TASK predicts that langasite-type NbGa3Ba3Si2O14 has a computed difference between the minimum direct gap and the fundamental gap with the TASK functional of 0.05 eV.